Calculated properties

Calculations on KInS2 (space group I-4m2, no. 119) with PET-OMat-S+D3(BJ) (machine-learned potential) yield a heat of formation of -1.04 eV atom⁻¹.